Calculated properties

* gas-phase abstraction Pt(CH3)3Cp + H → Pt(CH2)(CH3)2Cp + H2: ωB97X-D3(BJ) ΔS_rxn at 298 K and 1 bar 23.2 J/(mol K)
* RuOF4 + HF → Ru(OH)F5 (addition, gas phase): ωB97X-D3(BJ) (remark: spin-contaminated) ΔS_rxn at 298 K and 1 bar -106.1 J/(mol K), ZPE contribution to the enthalpy of reaction 2.2 kJ mol⁻¹
* gas-phase ligand exchange V(N(CH3)2)4 + AlCl3 → V(N(CH3)2)3Cl + Al(N(CH3)2)Cl2: ωB97X-D3(BJ) ΔS_rxn at 298 K and 1 bar 28.3 J/(mol K), ZPE contribution to the enthalpy of reaction 3.2 kJ mol⁻¹
* protolytic elimination of H2 from GeH3OH + H2O to form GeH2(OH)2 in the gas phase: ωB97X-D3(BJ) ΔS_rxn at 298 K and 1 bar -31.6 J/(mol K), ZPE contribution to the enthalpy of reaction -11.6 kJ mol⁻¹
* reaction of RuF5 with Si2H6 to form Ru(SiH3)F4 and SiH3F in the gas phase: ωB97X-D3(BJ) (remark: spin-contaminated; a species has a lower, rearranged form; a species is a high-lying doublet, not what would really form) ΔS_rxn at 298 K and 1 bar 6.1 J/(mol K)